With BLYP, we obtain for a neutral Ag vacancy (site 2 of 4) in Ag6InSb [Pmm2] (32-atom cell, from the pure elements) (remark: doubtful: it includes the strain energy of another functional's geometry) an E_form of -0.34 eV.
With PET-OMat-S (machine-learned potential), we obtain for Ti2WCo3Al3 [Amm2] a V/N of 14.0 Å3/atom.
Calculations on a neutral H interstitial in Cd5STe4 [Cm] (30-atom cell, from the pure elements) with LDA (remark: doubtful: it includes the strain energy of another functional's geometry) yield an E_form of 0.98 eV.
With PET-OMAD-S (machine-learned potential), we obtain for the (0001) surface of Mg3YSc3 [P63/m] (10.5 Å film) an E_surf of 1.00 J m-2.
With BEEF-vdW, we obtain for Si substituting for O in cubic SrTiO3 [Pm-3m] (1 in 24) (remark: doubtful: it includes the strain energy of another functional's geometry) a substitution energy of 10.78 eV.
Calculations on a neutral platinum vacancy (V_Pt) in Cu9AuPt2 [#123] (supercell of 48 atoms) with r2SCAN yield an average displacement of first-nearest-neighbor atoms away from the defect site of -0.054 angstrom and a largest displacement of a host atom of 0.070 angstrom.
Calculations on sulfur replacing selenium (S_Se) (site 4 of 5) in In2Se5 [#1] (substituted fraction x = 1/20) with rVV10 yield a substitution energy of -0.14 eV.
Calculations on gallium replacing antimony (Ga_Sb) in Hf2GeSb [#160] (substituted fraction x = 1/13) with TM (remark: doubtful: it includes the strain energy of another functional's geometry) yield a substitution energy of 1.68 eV.
Calculations on tantalum replacing indium (Ta_In) in wurtzite InAs [#186] (6.25% Ta doping) with r2SCAN yield a total spin magnetic moment of the cell of 1.926 Bohr magnetons and a maximum local spin moment of 1.024 Bohr magnetons.
With HISS, we obtain for Ru2Co3 [Immm] a density of states within about 0.2 eV of the Fermi energy of 0.436 states/eV per atom, an electron spin polarization in an energy window around EF of -21.31 % and a maximum local spin moment of 1.970 Bohr magnetons.
Calculations on the (100) surface of CdSn4Se5 [I4/m] (9.3 Å film) with HSE06 (remark: doubtful: the cells may differ in a second way, such as a distortion that only some of them made, so their differences needn't come from the stated change) yield a calculated electronic band gap of 1.22 eV.
With HSE06, we obtain for TaBa2Li3N4(001) [#15] (film thickness 9.6 Å) an E_surf of 0.81 J m-2.